am-SiO₂ with a surface OH concentration of 4.1 per nm², C atom (in C4H11OSi; bonded to 3 H and C) of the adsorbed product of the step O-H* + SiMe3(OEt) → O-SiMe2(OEt)* + CH4, θ = 0.69 nm⁻² by r2SCAN on r2SCAN+rVV10 geometries (remark: one small patch, and a learned potential made the glass; the surface is metastable, as it has a lower form; the product may have lower forms) => Bader charge of C (ground state) 0.03 e, Bader charge of C (with the core hole, counting its charge) -1.10 e, adsorbate's gain of Bader electrons with the core hole (which overstates the charge transfer) 0.05
reaction TaF5(g) + 5/2 [AlH(CH3)2]2(g) → Ta(s) + 1/2 Al(CH3)3(g) + 4 Al(CH3)2F(g) + 1/2 Al(CH3)F2(g) + 5/2 H2(g) by r2SCAN+rVV10//rev-vdW-DF2 (remark: this method missed its lab check, putting depositions too far uphill) => electronic reaction energy 0.30 eV, reaction free energy with each gas at 1 bar (200 °C) -2.80 eV, reaction free energy with each gas at 1 bar (300 °C) -3.41 eV, reaction free energy with each gas at 1 bar (400 °C) -4.01 eV